Computed values

Within DFT (r2SCAN), a Zn atom (bonded to 4 O; 3.86 Å from the defect) at interstitial H (charge -1; as a hydroxyl; nearest metals Zn at 2.2 Å, Zn at 2.3 Å, Zn at 2.4 Å, Zn at 2.5 Å and Zn at 2.8 Å) in amorphous Ga-Zn oxide (Ga:Zn = 1:1) (remark: such values missed their lab check; a learned potential made the glass; metals trap two of the electrons; includes a lasting rearrangement of the glass) is found to have a nuclear quadrupole coupling constant C_Q of ⁶⁷Zn of -17.9 MHz and a ηQ of 0.18. Within binary-encounter-Bethe (BEB) theory on G0W0 levels//ωB97X-D3(BJ), gaseous GePhCl3 (name: trichloro(phenyl)germane) (remark: not checked against measurements) is found to have an electron energy at the peak of the ionisation cross section of 70 eV. Within harmonic transition-state theory on rev-vdW-DF2, the reaction Mo(N(CH3)2)4* → Mo(CH3NCH2)(N(CH3)2)3* + H* on Si-terminated tetragonal MoSi2(112) precovered with 4.8 I per nm² (1.65 nm² cell) (remark: this method missed its lab check on clean surfaces' barriers; includes a transfer of charge that depends on the cell, and is probably overstated; the layer rearranges into a higher form than its reference, and a lower one may exist; may be too fast, as any rise to the separated fragments isn't counted) is found to have a decadic logarithm of the forward rate coefficient in s⁻¹ at 200 °C of 0.2, a decadic logarithm of the forward rate coefficient in s⁻¹ at 300 °C of 2.3 and a decadic logarithm of the forward rate coefficient in s⁻¹ at 400 °C of 3.9. An O atom (in C10H10LaO3; bonded to O and C; one of 2 alike) of the adsorbed product of the step O-La(C5H5)2* + O3 → O-La(C5H5)(C5H5O3)* (earlier: LaCp3 binds at O-H and loses Cp as CpH) on α-cristobalite SiO2(101) with 4.9 single silanols per nm² (coverage 0.61 per nm²) was studied in PBEsol ΔSCF on r²SCAN+rVV10 geometries (remark: its lab check passed, but had no case like this; the product may have lower forms; less sure, as electrons probably drifted into a level that the hole pulls down), where its O 1s core-level binding energy (CLBE, from the surface's pre-adsorption vacuum level, aligned to one measured peak) equals 538.54 eV and its ΔBE(O 1s) vs. the substrate peak equals 0.60 eV.